We ran r²SCAN+rVV10 on the reaction C=C + HCl → C(Cl)-CH of one molecule with one C=C bond in a-C:H with a hydrogen content of 36 at.% (simulation cell C96H54) (at a representative 1.36 Å double bond between two C, attacked C bonded to 3 C, the second C to 3 C at angles of 117° and 117° to the bond) (remark: this method missed its lab check on reaction energies; the glass is a bond-switching model) and found that its free energy of reaction (each gas at 1 bar, 25 °C) is 1.91 eV, its free energy of reaction (each gas at 1 bar, 400 °C) is 2.57 eV and its free energy of reaction (each gas at 1 bar, 900 °C) is 3.43 eV.

We ran DFT-r2SCAN on H interstitial in an amorphous Sn-Zn mixed oxide (Sn:Zn = 1:1 by moles of metal) (site-averaged) (remark: a learned potential made the glass; not checked against measurements; in r2SCAN it would probably ionise first at some sites) and found that its lowest single-hop barrier (charge -1, H moves among the metals) is 0.91 eV.

We ran binary-encounter-Bethe (BEB) theory on Hartree-Fock orbitals with an ωB97M-V threshold on gaseous ZrCl3(hmds) (name: (bis(trimethylsilyl)amido)trichlorozirconium) (remark: not checked against measurements) and found that its peak total electron-impact ionization cross section is 36.5 Å² and its electron energy at the peak of the ionization cross section is 74 eV.

When Cl at a vacancy trap site in cubic W (space group No. 223) (minimum-energy site among the crystallographically distinct W positions) is calculated with r²SCAN+rVV10 on rescaled r²SCAN geometries (remark: not checked against measurements), the log10 of the vacancies per host atom needed to trap half of the Cl (100 °C) is -78.1, the log10 of the vacancies per host atom needed to trap half of the Cl (400 °C) is -43.7 and the log10 of the vacancies per host atom needed to trap half of the Cl (800 °C) is -27.7.

When rhenium at the gallium position in zinc-blende GaP (space group No. 216) (most stable configuration of each charge state) is calculated with DD-r²SCAN (remark: not checked against measurements), the transition level above valence band (0/-1) is 1.87 eV, the pressure coefficient of the transition level's height above the valence band (0/-1) is -1 meV/GPa and the pressure coefficient of the transition level's depth below the conduction band (0/-1) is -17 meV/GPa.

When CuSbP2S6 monolayer, CuInP2S6 structure type (saddle point of whole-cell coherent switching, frozen lattice) is calculated with r²SCAN+rVV10 (remark: not checked against measurements), the shortest Sb-S distance (Sb with 6 neighbors) is 2.66 Å, the longest Sb-S distance (Sb with 6 neighbors) is 2.90 Å, the shortest Cu-S distance (Cu with 6 neighbors) is 2.29 Å and the longest Cu-S distance (Cu with 6 neighbors) is 3.41 Å.

When rhodium at the indium position in zinc-blende InP (spin magnetic moments of 1 and 2 μB in charge states +1 and 0, respectively) is calculated with DFT-r2SCAN (remark: the spin is unsure; such energies were too low in their lab check), the vertical emission energy if radiative (electron capture at charge +1) is 0.47 eV, the vertical photoionization energy (electron release from charge 0) is 0.75 eV, the vertical emission energy if radiative (hole capture at charge 0) is 0.28 eV and the vertical photoionization energy (hole release from charge +1) is 0.56 eV.

We ran r²SCAN with a full core hole on an O atom (of a hydroxyl; neighbours In at 2.13 Å (which has 5 O), Zn at 2.25 Å (4 O), In at 2.28 Å (6 O); H at 1.018 Å; 1.02 Å from the defect) at interstitial H (charge +1; as a hydroxyl; nearest metals In at 2.5 Å, In at 2.6 Å, Zn at 2.7 Å, In at 2.8 Å and Zn at 2.9 Å) in a-InZnO (In:Zn = 2:1) (1 eV broadening, energies calibrated against the measured ZnO peak) (remark: not checked against measurements; a learned potential made the glass) and found that its peak cross-section of the O K-edge absorption (1st of 2 peaks) is 0.84 Mb and its peak cross-section of the O K-edge absorption (2nd of 2 peaks) is 1.32 Mb.

We ran DFT-r2SCAN on an added Ta atom in Al3Ta (space group I4/mmm) (having taken the site of one Al, which it pushed off, D022 structure) (remark: a host atom left its site as it relaxed) and found that its relaxation volume (256-site supercell) is 25.2 Å³ and its distance from the defect atom to the nearest Ta atom is 2.78 Å.

We ran RPBE-D3//r²SCAN+rVV10 on CH4 adsorbed on GaN(0001), with three Cl for every four top Ga atoms (coverage 0.95 per nm², intact) (remark: not checked against measurements; the slab has an unscreened polarization field) and found that its adsorption energy (negative if bound) is -0.13 eV.

When one N2 molecule in amorphous TiSi2O6 network (most favorable site in one cell, center to nearest glass atom 2.55 Å before insertion, shortest contact after insertion 2.40 Å for N–Ti, no thermal motion) is calculated with r²SCAN+rVV10 (remark: a learned potential made the glass), the Bader charge of the molecule is -0.01 e, the bond length in the molecule is 1.111 Å, the largest displacement of an atom of the glass is 0.21 Å and the strain energy of the glass is 0.14 eV.

When a surface Ti atom (bonded to 5 N, and to Cl of the adsorbate; 0.1 Å below the adsorbate-free surface's top heavy atom; one of 4 alike) beside the adsorbed product of the step Si2Cl6 → SiCl3* + SiCl3* (SiCl3 = trichlorosilyl) on bare TiN(100) (coverage 0.86 per nm²) is calculated with r²SCAN on r²SCAN+rVV10 geometries (remark: the product may have lower forms), the Bader charge of Ti (ground state) is 1.86 e and the Bader charge of Ti (with the core hole, counting its charge) is 1.48 e.

We ran rev-vdW-DF2 on an ordered monolayer of the sulfonic acid C12H26O3S (R-SO3H → RSO3* + H*, R = dodecyl, H* on a surface anion) on bare tetragonal SrTiO3(001), TiO2-ended (remark: not checked against measurements; a small difference, which magnifies errors) and found that its reaction energy per added molecule (on going from 2.20 to 3.30 per nm², negative if favourable) is -4.0 eV and its reaction energy per added molecule (on going from 3.30 to 4.95 per nm², negative if favourable) is -1.6 eV.

When the reaction Ga-O + CH3OH → Ga-OCH3 + H-O of one molecule with one Ga-O bond in amorphous InGaZnO4 network (single 1.84 Å bond picked for low TS energy, attacked Ga 4-fold coordinated by O, leaving O 3-fold coordinated by Ga with its other bonds at 114° and 152° to this one) is calculated with PBE0-D3(BJ) on r²SCAN+rVV10 geometries (remark: a learned potential made the glass; the attacked bond doesn't fully break), the calculated gap of the cell at Γ (in the product) is 3.38 eV.

When the reaction Al-O + H2 → Al-H + H-O of one molecule with one Al-O bond in amorphous HfAl2O5 (at one 1.8 Å bond picked for a low transition state, with the attacked Al bonded to 4 O, and the leaving O to 3 Al at angles of 120° and 131° to the bond, with the molecule beside it, before it reacts) is calculated with r²SCAN+rVV10 (remark: a learned potential made the glass; other bonds change too), the distance from the attacked Al to the leaving O is 3.16 Å, the distance from the attacked Al to the molecule's attacking H is 2.56 Å, the distance from the molecule's attacking H to the transferred H is 0.75 Å and the distance from the leaving O to the transferred H is 2.62 Å.

We ran DFT-r2SCAN on an iron interstitial defect in monoclinic HfO2 (space group No. 14) (spin magnetic moments of 3 and 4 μB in charge states +3 and +2, respectively) (remark: the spin is unsure; a lower electronic state was found; the host also self-traps holes; such barriers missed their lab check, and real ones can be far lower) and found that its classical capture barrier from the configuration-coordinate curves (hole capture at charge +2) is 0.02 eV and its Marcus capture barrier (hole capture at charge +2) is 0.02 eV.

We ran DFT-r2SCAN on polar o-Hf0.5Zr0.5O2 with 3.12% of the cations replaced by Be and 1.56% of the O sites left vacant as compensation (+2% biaxial strain relative to the polar phase's (111) plane, lowest-energy orientation for this phase, one Zr16Hf15BeO63 SQS cell) (remark: not checked against measurements) and found that its energy relative to the polar Pca21 film is 0.0 meV per formula unit.

When the etch step (*Si)GeBr3 + H(g) → *Si• + GeHBr3(g) (H• breaking the last Ge-Si back bond, from the Ge side) on Si(111) with a full layer of H, one on each top Si atom (surface unit cell of 1.15 nm²) is calculated with r²SCAN+rVV10 (remark: this method missed its lab check on barriers; its electronic state is in doubt; semilocal DFT tends to lower or remove radicals' barriers), the reverse barrier (from the adsorbed products) is 1.04 eV.

When a Zn atom (bonded to 4 O; 2.29 Å from the defect) at an O vacancy (charge +2; the missing O was bonded to 2 In and 2 Zn; nearest metals Zn at 2.3 Å, In at 2.4 Å, In at 2.4 Å, Zn at 2.7 Å and In at 3.8 Å) in amorphous In-Zn oxide (In:Zn = 5:1) is calculated with DFT-r2SCAN (remark: such values missed their lab check; a learned potential made the glass), the quadrupole coupling C_Q of ⁶⁷Zn is 38.7 MHz and the field-gradient asymmetry η is 0.18.

When decohesion between adjacent (10-11) planes in hexagonal Hf (space group No. 194) (cut across the 2.02 Å interlayer gap) is calculated with DFT-r2SCAN, the density of broken bonds is 38.1 per nm² and the longitudinal elastic stiffness along the plane's normal is 196 GPa.

We ran r²SCAN+rVV10 on an O atom (in C4FeO4; bonded to C; one of 4 alike) of the adsorbed product of the step Fe(CO)5 → Fe(CO)4* + CO on β-Si3N4(0001) (6.0 NH2/nm², 6.0 NH/nm²) (at a coverage of 0.67/nm²) (remark: the product may have lower forms) and found that its bond length O-C is 1.16 Å and its height above the adsorbate-free surface's top heavy atom is 2.2 Å.

We ran DFT-r2SCAN on a C dangling bond (backed by three C, a C on a Si site of the top layer) with Al in place of the C near the interface of SiO2 on the polar faces of 4H-SiC (model 4) (d = 1.1 Å into 4H-SiC, interface 1: SiO2/Si-face 4H-SiC(0001)) (remark: one site in one model; shallow levels aren't counted) and found that its stable charge across the gap of 4H-SiC is 0.00 e.

When interstitial Cl near the interface of amorphous HfO2 on amorphous InGaZn4O7 (3.2 Å into the amorphous InGaZn4O7 from interface 2, bonded to 3 Hf + 1 In + 1 Zn at charge +3, bonded to 2 Zn at charge -1) is calculated with TASK (remark: one site in one model; not converged with the cell's size; the same calculation in HSE06 missed its lab check), the effective correlation energy U (charge 0) is -0.17 eV.

When vacancy-assisted hafnium migration in cubic CZr (space group No. 225) (on the Zr sublattice, in a pair with one Zr vacancy) is calculated with DFT-r2SCAN (remark: not checked against measurements; a lower resting form isn't counted), the solute-vacancy binding energy (positive if they attract) is 0.03 eV.

We ran LDA + Kubo-Greenwood on PBEsol geometries on randomly distributed substitutional Ga on Al sites in cubic Al3Sc (space group No. 221) (Al-site fraction 8%, overall site fraction 5.8/100, no phonons, direction-averaged) (remark: the extrapolation to zero broadening is over 20% unsure; may be somewhat high, as the method gives the perfect crystal a resistivity too) and found that its residual resistivity is 1.7 μΩ cm and its residual resistivity per defect concentration is 0.29 μΩ cm per % of sites.

When cubic F2Sr (space group No. 225) (C1 fluorite lattice, fully relaxed shear along [100] on the (001) plane) is calculated with DFT-r2SCAN (remark: on a k-mesh that may miss the band edges; past the first instability in r2SCAN), the calculated band gap (at 28% shear strain) is 7.22 eV, the calculated band gap (at 31.5% shear strain) is 7.09 eV, the calculated band gap (at 35% shear strain) is 6.94 eV, the calculated band gap (at 38.5% shear strain) is 6.77 eV, the calculated band gap (at 42% shear strain) is 6.60 eV and the calculated band gap (at 45.5% shear strain) is 6.42 eV.

We ran HISS on a carbon vacancy paired with nitrogen at the carbon position in 4H-CSi (space group No. 186) (hk configuration on C sites, total magnetic moment 1 μ_B for q = +2 and 0 μ_B for q = +1) (remark: a lower electronic state was found; the pair isn't bound at some charges; such values missed their lab check) and found that its vertical emission energy if radiative (electron capture at charge +2) is 1.09 eV, its vertical photoionization energy (electron release from charge +1) is 2.88 eV, its vertical emission energy if radiative (hole capture at charge +1) is 0.80 eV and its vertical photoionization energy (hole release from charge +2) is 2.59 eV.

When gaseous BMe3(SMe2) (name: (dimethyl sulfide)trimethylboron) is calculated with binary-encounter-Bethe (BEB) theory on Hartree-Fock orbitals with an ωB97M-V threshold (remark: not checked against measurements), the electron energy at the peak of the ionization cross section is 72 eV.

We ran DFT-PBEsol on diffusion of the Ti self-interstitial along the (101) twin boundary in C54 TiSi2 (lattice parameters labelled so that a < b < c) (remark: not checked against measurements) and found that its segregation energy from the same defect in bulk TiSi2 (negative if bound) is 0.23 eV.

When W on In's site with added H (charge +4; at the interface; nearest its centre are O at 0.9 Å, H at 1.5 Å and W at 1.5 Å) in a stack of amorphous Al2O3 on cubic bixbyite In2O3(001) is calculated with PBEsol on HSE06 geometries (remark: atoms' shifts narrowly missed their lab check; one small model of the interface; includes a wider rearrangement of the stack), the initial-state Al 2p binding-energy shift caused by the defect (one atom 3.7 Å from the defect's centre) is 1.06 eV, the initial-state O 1s binding-energy shift caused by the defect (one atom 3.8 Å from the defect's centre, the 3rd highest in value of 3 sorts there) is 0.72 eV, the initial-state O 1s binding-energy shift caused by the defect (one atom 3.8 Å from the defect's centre, the 2nd highest in value of 3 sorts there) is 1.06 eV, the initial-state O 1s binding-energy shift caused by the defect (one atom 3.8 Å from the defect's centre, the highest in value of 3 sorts there) is 1.31 eV and the initial-state Al 2p binding-energy shift caused by the defect (one atom 4.4 Å from the defect's centre) is 0.69 eV.

When TS1 for Si–O cleavage by HF in the SiO2 cluster model Si(OH)2F-OSi(OH)3 in aqueous solution (no further explicit waters, etchant at 1 mol/L, associative path; at this point: Si-F forms and H transfer) is calculated with B3LYP-D4/C-PCM, the Si-O distance (bond to the leaving group) is 1.595 Å, the magnitude of the imaginary frequency is 288 cm-1, the Si-F distance (forming bond) is 2.324 Å and the angle between the forming bond and the bond to the leaving group is 87 degrees.

When antipolar o-Hf0.5Zr0.5O2 (Pbca) with 9.38% of cation sites occupied by Ga and 9.38% by V (no applied stress, one SQS realization with cell contents Hf13Zr13Ga3V3O64) is calculated with HSE06 on r²SCAN+rVV10 geometries (remark: not checked against measurements), the energy relative to the polar Pca21 phase is 58.6 meV per formula unit.